Simulation summary

BaSrHfTiO<sub>6</sub> (Pmm2, No. 25) by GGA-PBE => electron effective mass 0.70 m_0
Si<sub>3</sub>SnGe<sub>2</sub> (Cm, No. 8) by r²SCAN (remark: doubtful) => electron effective mass 0.23 m_0
Na<sub>2</sub>TaNbO<sub>6</sub> (R3, No. 146) by GGA-PBE => electron effective mass 3.08 m_0
smithsonite (zinc carbonate) (R-3c, No. 167) by GGA-PBEsol => electron effective mass 0.68 m_0
1T-germanium diiodide, freestanding sheet, 1 layer by DFT-LDA => electron effective mass 0.23 m_0
NaBiO3 (R-3c) by GGA-PBEsol => electron effective mass 0.68 m_0
BaSeS (Cc, No. 9) by GGA-PBE => electron effective mass 0.31 m_0
MgCdZn<sub>2</sub>Se<sub>3</sub>S (Cm, No. 8) by GGA-PBEsol => electron effective mass 0.12 m_0
InAl<sub>3</sub>As<sub>2</sub>Sb<sub>2</sub> (Pm, No. 6) by mBJ => electron effective mass 0.26 m_0
GeSiO<sub>4</sub> (P2<sub>1</sub>, No. 4) by GGA-PBE => electron effective mass 0.60 m_0
Li₄TaBiNbVO₁₂ (R3) by r²SCAN => electron effective mass 1.70 m_0
InTe (indium monotelluride) (P-6m2, No. 187), freestanding sheet, 3 layers by PBE+D3(BJ) => electron effective mass 0.11 m_0
SnSiO<sub>4</sub> (P2, No. 3) by GGA-PBE => electron effective mass 0.57 m_0
MgCd<sub>2</sub>ZnS<sub>4</sub> (I-4, No. 82) by GLLB-SC => electron effective mass 0.23 m_0
Cs<sub>4</sub>CdPb<sub>3</sub>Br<sub>12</sub> (Im-3m, No. 229) by r²SCAN => electron effective mass 0.30 m_0
AlGaN<sub>2</sub> (R-3m, No. 166) by GGA-PBE (remark: doubtful) => electron effective mass 0.32 m_0
AlGa<sub>7</sub>P<sub>2</sub>As<sub>6</sub> (Cm, No. 8) by GGA-PBE => electron effective mass 0.07 m_0
Sn2SSe3 (Pm), sheet, 1 layer by r²SCAN+rVV10 (remark: doubtful) => electron effective mass 0.33 m_0
K<sub>2</sub>ZnS<sub>2</sub>O<sub>6</sub> (R-3m, No. 166) by GGA-PBEsol => electron effective mass 0.53 m_0
BiTeI (bismuth telluride iodide) (P6<sub>3</sub>mc, No. 186), freestanding sheet, 4 layers by rVV10 => electron effective mass 0.31 m_0
V<sub>2</sub>MoO<sub>8</sub> (Cm, No. 8), freestanding sheet, 2 layers by rVV10 => electron effective mass 1.06 m_0
Ba<sub>2</sub>CaHfZr<sub>2</sub>O<sub>9</sub> (Amm2, No. 38) by GGA-PBE => electron effective mass 0.61 m_0
In<sub>2</sub>SiGeO<sub>7</sub> (Imma, No. 74) by PBE+D3(BJ) => electron effective mass 0.22 m_0
SiGe<sub>3</sub>N<sub>4</sub>O<sub>2</sub> (P1, No. 1) by DFT-LDA => electron effective mass 0.44 m_0
MgCdIn<sub>4</sub>O<sub>8</sub> (F-43m, No. 216) by WC => electron effective mass 0.20 m_0
vacancy-ordered double perovskite Cs2PtCl6 (Fm-3m) by r²SCAN => electron effective mass 0.92 m_0
InGaAlAs3 (P3m1) by PBE+D3(BJ) (remark: doubtful: the gap is so narrow that the bands may be inverted) => electron effective mass 0.03 m_0
AlInB10As12 (Cm) by r²SCAN => electron effective mass 0.31 m_0
Ge<sub>2</sub>Sb<sub>4</sub>Se<sub>3</sub>Te<sub>5</sub> (Cm, No. 8), freestanding sheet, 1 layer by r²SCAN+rVV10 => electron effective mass 0.14 m_0
HfSiO4 (Cmmm) by RPBE => electron effective mass 0.52 m_0
YAlTaNbO<sub>8</sub> (P2, No. 3) by GGA-PBEsol => electron effective mass 3.72 m_0
Cs<sub>2</sub>KScH<sub>6</sub> (Fm-3m, No. 225) by AM05 => electron effective mass 0.81 m_0